O vacancy holding one H in amorphous In-Y oxide (In:Y = 5:1), no. of sampled sites that can trap electrons: 6, Fermi level position: CBM by DD-PBE0 (remark: a learned potential made the glass; not checked against measurements) → share of sites most stable in charge state +1 100 %